Compound	Space group	Case	Theory	Remark	Result
orthorhombic Ta3ReS6Se2	Imm2	+3% (010) biaxial strain	r²SCAN	-	density of states within about 0.4 eV of the Fermi level 0.384 states/eV per atom
cubic silver orthoarsenate	P$\bar{4}$3n, no. 218	-	r2SCAN+D4	-	density of states within about 0.4 eV of the Fermi level 0.249 states/eV per atom
rhombohedral Pd$_{4}$Ni	R$\bar{3}$m, no. 166	spins alternating (0001) planes	BEEF-vdW	-	density of states within about 0.4 eV of the Fermi level 1.599 states/eV per atom; largest spin moment on one atom 0.928 μB; energy relative to the ferromagnetic start 7.89 meV per Ni atom
hexagonal Lu$_{3}$O$_{8}$	P$\bar{6}$2m, no. 189	on the lattice of U3O8	GGA-PBEsol	-	density of states within about 0.4 eV of the Fermi level 1.659 states/eV per atom
orthorhombic Ni$_{10}$SnSiSe$_{4}$	Cmmm, no. 65	-2.4% uniaxial strain along [001], other dimensions held	rev-vdW-DF2	-	density of states within about 0.4 eV of the Fermi level 0.593 states/eV per atom; energy relative to the unstrained cell 4.316 meV/atom; uniaxial stress, positive in tension -4.210 GPa
orthorhombic MnNi$_{2}$	Pnma, no. 62	on the lattice of MnPd2	r²SCAN	-	density of states within about 0.4 eV of the Fermi level 1.037 states/eV per atom; spin polarisation near the Fermi level -30.64 %; largest spin moment on one atom 4.196 μB
Ti3C2Si	P63/mmc	at 1.5 GPa	HSE	-	density of states within about 0.4 eV of the Fermi level 0.249 states/eV per atom
NbSi2C3	P3m1	at 6 GPa	GGA-PBEsol	-	density of states within about 0.4 eV of the Fermi level 0.233 states/eV per atom
trigonal Ti$_{3}$W$_{3}$Al$_{2}$C$_{4}$	P3m1, no. 156	+1.6% uniaxial strain along [0001]	GGA-PBEsol	-	density of states within about 0.4 eV of the Fermi level 0.389 states/eV per atom; energy relative to the unstrained cell 2.927 meV/atom; uniaxial stress, positive in tension 4.970 GPa
monoclinic In$_{8}$Pb$_{2}$AsP$_{3}$	Pm, no. 6	-	r²SCAN	-	density of states within about 0.4 eV of the Fermi level 0.288 states/eV per atom; shear modulus (Hill average) 29.03 GPa; Young's modulus (Hill average) 73.12 GPa; Poisson's ratio (Hill average) 0.260; longitudinal speed of sound in a polycrystal 3.553 km/s; transverse speed of sound in a polycrystal 2.025 km/s
tetragonal CaSn$_{2}$Zn$_{3}$O$_{6}$	P4mm, no. 99	-	PBEsol+D3(BJ)	-	density of states within about 0.4 eV of the Fermi level 0.039 states/eV per atom
triclinic Cu$_{3}$As$_{2}$O$_{8}$	P$\bar{1}$, no. 2	-	GGA-PBEsol	not the ground state; doubtful: two programs disagree under PBEsol	density of states within about 0.4 eV of the Fermi level 0.267 states/eV per atom; spin polarisation near the Fermi level 12.57 %
monoclinic Mg$_{8}$Pd$_{2}$Ag$_{4}$SnSi	C2/m, no. 12	-	GGA-PBEsol	-	density of states within about 0.4 eV of the Fermi level 0.291 states/eV per atom
TiCo6Ge6	P6/mmm	-2.25% uniaxial strain along [0001], other dimensions held	TPSS	-	density of states within about 0.4 eV of the Fermi level 0.669 states/eV per atom
Mg3PdAu5Zn3	Imm2	+0.5% uniaxial strain along [100]	r²SCAN	-	density of states within about 0.4 eV of the Fermi level 0.248 states/eV per atom; energy relative to the unstrained cell 0.187 meV/atom; uniaxial stress, positive in tension 0.360 GPa
tetragonal CrRhPd6	P4/mmm	-2% (110) biaxial strain	r²SCAN	doubtful	density of states within about 0.4 eV of the Fermi level 1.324 states/eV per atom; largest spin moment on one atom 3.385 μB; energy relative to the unstrained cell 6.816 meV/atom; mean in-plane stress, positive in tension -3.862 GPa
cubic La$_{3}$Te$_{4}$	I$\bar{4}$3d, no. 220	-	HSE	-	density of states within about 0.4 eV of the Fermi level 0.582 states/eV per atom
trigonal HfTiAsSb	P3m1, no. 156	P3m1 order with 38% unlike pairs	GGA-PBEsol	-	density of states within about 0.4 eV of the Fermi level 0.468 states/eV per atom; energy relative to the P63mc order -117.5 meV/atom
monoclinic HfTi$_{2}$N$_{3}$	C2/m, no. 12	+1% biaxial strain in the (010) plane, other dimensions held	LDA	-	density of states within about 0.4 eV of the Fermi level 0.381 states/eV per atom; energy relative to the unstrained cell 4.613 meV/atom; mean in-plane stress, positive in tension 7.081 GPa
triclinic HfNbTaTiC$_{4}$	P$\bar{1}$, no. 2	-	r2SCAN+SOC	-	density of states within about 0.4 eV of the Fermi level 0.277 states/eV per atom
orthorhombic SrMnIrAs$_{2}$	F222, no. 22	+1.6% uniaxial strain along [001]	r²SCAN	-	density of states within about 0.4 eV of the Fermi level 0.454 states/eV per atom; largest spin moment on one atom 3.580 μB; energy relative to the unstrained cell 0.816 meV/atom; uniaxial stress, positive in tension 0.614 GPa
hexagonal Zr$_{3}$PtPdNiSi$_{3}$	P$\bar{6}$2m, no. 189	-	r²SCAN	-	density of states within about 0.4 eV of the Fermi level 0.475 states/eV per atom
CoAuCu4Sn6	P-3m1	at 5 GPa	HSE	-	density of states within about 0.4 eV of the Fermi level 0.291 states/eV per atom
hexagonal Y$_{3}$IrCuNiAl$_{3}$	P$\bar{6}$, no. 174	-	LDA	-	density of states within about 0.4 eV of the Fermi level 0.787 states/eV per atom